Computed values

interstitial tungsten embedded within a suspended 2H-phase WS2 monolayer subjected to 2% equibiaxial compression by DFT-HSE06 (remark: the same atoms are lower as another defect; not checked against measurements) => uncharged-defect formation energy (μ_W from bulk bcc W) 6.53 eV, defect formation energy in the neutral charge state, W-rich limit 6.53 eV, defect formation energy in the neutral charge state, S-rich limit 9.23 eV
Nb on Mo's site beside a vacancy of S in free-standing monolayer 2H-MoS2 by DFT-HSE06 (remark: not checked against measurements) => formation energy when neutral (from bcc Nb, bcc Mo and α-S) 2.28 eV
P_Te point defect in suspended monolayer 2H-MoTe2 by DFT-HSE06 (remark: a lower bound, as the guest's own compounds aren't counted; not checked against measurements) => formation energy of the neutral defect under Mo-rich conditions, with P from black P 0.18 eV, formation energy of the neutral defect under Te-rich conditions, with P from black P 0.68 eV
an adatom of Cu on free-standing monolayer h-BN by DFT-HSE06 (remark: not checked against measurements) => ΔH_f(q = 0) vs fcc Cu 3.04 eV
a vacancy of W in free-standing monolayer 2H-WSe2 by DFT-HSE06 (remark: not checked against measurements) => uncharged-defect formation energy (μ_W from bulk bcc W) 6.10 eV, defect formation energy in the neutral charge state, W-rich limit 6.10 eV, defect formation energy in the neutral charge state, Se-rich limit 4.15 eV
adsorbed Sb atom (Sb_ad) on free-standing monolayer 1T-ZrSe2 by rev-vdW-DF2 (remark: a carrier spreads over the cell; its spin or shape changed in this method; not checked against measurements) => uncharged defect formation energy with solid antimony as the reservoir 1.52 eV
Se-site Sn in free-standing 1T-SnSe2 single layer by DFT-HSE06 (remark: depends on the cell's size; not checked against measurements) => formation energy when neutral (from α-Sn and solid Se) 1.21 eV, defect formation energy in the neutral charge state, Sn-rich limit 0.60 eV, defect formation energy in the neutral charge state, Se-rich limit 2.42 eV
Si-for-Ga substitution in a freestanding monolayer of GaS by rev-vdW-DF2 (remark: not checked against measurements) => formation energy when neutral (from diamond-structure Si and solid Ga) 1.86 eV
NH on P's site in free-standing monolayer phosphorene by r²SCAN+rVV10 (remark: not checked against measurements) => formation energy when neutral (from N2 gas, H2 gas and black P) 0.80 eV, formation energy when neutral (with P from the monolayer itself and the rest from the elements) 0.90 eV
Se-site Y in free-standing 1T-PtSe2 single layer by rev-vdW-DF2 (remark: depends on the cell's size; the same atoms are lower as another defect; a lower bound, as the guest's own compounds aren't counted; not checked against measurements) => E^f[D^0] at the Pt-rich limit, with hcp Y as the Y reservoir -0.78 eV, E^f[D^0] at the Se-rich limit, with hcp Y as the Y reservoir -0.34 eV
Ag-for-In substitution in a freestanding monolayer of InSe by r²SCAN+rVV10 (remark: a lower bound, as the guest's own compounds aren't counted; not checked against measurements) => E_form of the neutral defect, In-rich, Ag reference: fcc bulk 2.06 eV, E_form of the neutral defect, Se-rich, Ag reference: fcc bulk 0.86 eV
in-layer Se interstitial defect in free-standing ML 2H-MoSe2 by DFT-HSE06 (remark: the same atoms are lower as another defect; not checked against measurements) => uncharged defect formation energy with solid selenium as the reservoir 5.54 eV, defect formation energy in the neutral charge state, Mo-rich limit 6.70 eV, defect formation energy in the neutral charge state, Se-rich limit 5.54 eV